First-principles data

1. InAlP2 (P-4m2), Ge on Al's site: r2SCAN (remark: this charge state isn't settled) Bader charge of the Ge atom (defect charge +1) 0.80 e, Bader charge of the Ge atom (defect charge -1) 0.57 e